First-principles data

r²SCAN run on cubic InP in F-43m, In-site Li, charge state -2 finished: average net Bader charge of 4 phosphorus atoms at a distance of 2.4 Å from the defect centre = -0.89 e, average net Bader charge of 11 indium atoms at a distance of 4.1 Å from the defect centre = 0.81 e